compound, case, functional, remark, result
amorphous indium gallium zinc oxide with an atomic ratio of In:Ga:Zn = 2:2:1, "O atom (bonded to 2 In, 1 Ga and 1 Zn; 3.46 Å from the defect) at interstitial H (charge -1; as a hydroxyl; nearest metals Zn at 2.3 Å, Ga at 2.4 Å, Ga at 2.4 Å, In at 2.8 Å and In at 2.9 Å)", LAK on r2SCAN geometries, "such values missed their lab check; a learned potential made the glass; it may ionize in a larger cell; metals trap two of the electrons, and in HSE06 such forms are almost never as stable as charge +1", ¹⁷O quadrupole coupling C_Q (eQV_zz/h) -2.70 MHz
amorphous indium gallium zinc oxide with an atomic ratio of In:Ga:Zn = 2:1:2, "O atom (bonded to 2 Ga and 1 Zn at 1.82 to 1.99 Å), defect-free, quenched sample 1", HSE06 on r2SCAN geometries, such values missed their lab check; a learned potential made the glass, ¹⁷O quadrupole coupling C_Q (eQV_zz/h) 4.62 MHz
amorphous InGaZnO4, "O atom (bonded to 1 Ga and 2 Zn; 3.41 Å from the defect) at interstitial H (charge +1; as a hydroxyl; nearest metals Zn at 2.3 Å, Ga at 2.5 Å, Zn at 2.6 Å, Ga at 2.7 Å and Zn at 3.4 Å)", LAK on r2SCAN geometries, such values missed their lab check; a learned potential made the glass, ¹⁷O quadrupole coupling C_Q (eQV_zz/h) 4.85 MHz
amorphous Ga2O3, "O atom (bonded to 3 Ga; 3.60 Å from the defect) at interstitial H (charge -1; as a hydroxyl; nearest metals Ga at 2.0 Å, Ga at 2.5 Å, Ga at 2.5 Å, Ga at 3.1 Å and Ga at 3.7 Å)", r²SCAN, "such values missed their lab check; a learned potential made the glass; metals trap two of the electrons, and in HSE06 such forms are almost never as stable as charge +1", ¹⁷O quadrupole coupling C_Q (eQV_zz/h) 4.74 MHz; asymmetry parameter of the nuclear quadrupole interaction 0.78
amorphous indium gallium zinc oxide with an atomic ratio of In:Ga:Zn = 5:1:6, "O atom (bonded to 1 In and 3 Zn; 2.80 Å from the defect) at an O vacancy holding two H (charge 0; as two H on metals; the missing O was bonded to 1 In and 3 Zn; nearest metals Zn at 1.9 Å, Zn at 1.9 Å, In at 2.1 Å, Zn at 2.2 Å and In at 3.6 Å)", HSE06 on r2SCAN geometries, such values missed their lab check; a learned potential made the glass, ¹⁷O quadrupole coupling C_Q (eQV_zz/h) 2.35 MHz
amorphous indium gallium zinc oxide with an atomic ratio of In:Ga:Zn = 2:1:3, "O atom (bonded to 3 In and 1 Zn; 3.16 Å from the defect) at an O vacancy holding one H (charge +1; as H on metal; the missing O was bonded to 1 In and 2 Zn; nearest metals Zn at 2.0 Å, Zn at 2.2 Å, In at 2.5 Å, Zn at 3.0 Å and In at 3.1 Å)", r²SCAN, such values missed their lab check; a learned potential made the glass, ¹⁷O quadrupole coupling C_Q (eQV_zz/h) 4.53 MHz; asymmetry parameter of the nuclear quadrupole interaction 0.53
amorphous indium gallium zinc oxide with an atomic ratio of In:Ga:Zn = 1:1:2, "O atom (bonded to 2 In, 1 Ga and 1 Zn; 3.67 Å from the defect) at interstitial H (charge +1; as a hydroxyl; nearest metals Ga at 2.4 Å, Ga at 2.6 Å, In at 2.8 Å, Zn at 3.1 Å and In at 3.3 Å)", HSE06 on r2SCAN geometries, such values missed their lab check; a learned potential made the glass, ¹⁷O quadrupole coupling C_Q (eQV_zz/h) -2.17 MHz
amorphous In-Zn oxide (In:Zn = 1:3), "O atom (bonded to 1 In and 3 Zn; 3.13 Å from the defect) at an O vacancy holding one H (charge +1; as H on metal; the missing O was bonded to 1 In and 3 Zn; nearest metals Zn at 1.9 Å, Zn at 2.0 Å, In at 2.3 Å, Zn at 2.4 Å and Zn at 3.1 Å)", LAK on r2SCAN geometries, such values missed their lab check; a learned potential made the glass, ¹⁷O quadrupole coupling C_Q (eQV_zz/h) -1.30 MHz
amorphous In-Ga-Zn oxide (In:Ga:Zn = 3:2:1), "O atom (neighbours Ga at 1.92 Å (which has 4 O), In at 2.16 Å (5 O), In at 2.17 Å (6 O), In at 2.31 Å (5 O); 1.73 Å from the defect) at an O vacancy holding one H (charge -1; as H on metal; the missing O was bonded to 2 In and 2 Ga; nearest metals In at 2.0 Å, In at 2.3 Å, Ga at 2.3 Å, Ga at 2.3 Å and In at 2.9 Å)", LAK on r2SCAN geometries, "such values missed their lab check; a learned potential made the glass; it may ionize in a larger cell; metals trap two of the electrons, and in HSE06 such forms are almost never as stable as charge +1", ¹⁷O quadrupole coupling C_Q (eQV_zz/h) 2.50 MHz; asymmetry parameter of the nuclear quadrupole interaction 0.48
amorphous indium gallium zinc oxide with an atomic ratio of In:Ga:Zn = 1:3:2, "O atom (bonded to 1 Ga and 3 Zn at 1.88 to 2.11 Å), defect-free, quenched sample 7", r²SCAN, such values missed their lab check; a learned potential made the glass, ¹⁷O quadrupole coupling C_Q (eQV_zz/h) -1.89 MHz; asymmetry parameter of the nuclear quadrupole interaction 0.19
amorphous indium gallium zinc oxide with an atomic ratio of In:Ga:Zn = 10:1:1, "O atom (bonded to 3 In and 1 Zn at 1.95 to 2.23 Å) (the lower in coupling of 2 such), defect-free, quenched sample 2", r2SCAN with semicore states, such values missed their lab check; a learned potential made the glass, ¹⁷O quadrupole coupling C_Q (eQV_zz/h) -2.16 MHz
a-InZnO (In:Zn = 1:1), "O atom (bonded to 4 Zn at 1.91 to 1.95 Å), defect-free, quenched sample 3", r²SCAN, such values missed their lab check; a learned potential made the glass, ¹⁷O quadrupole coupling C_Q (eQV_zz/h) 2.59 MHz; asymmetry parameter of the nuclear quadrupole interaction 0.28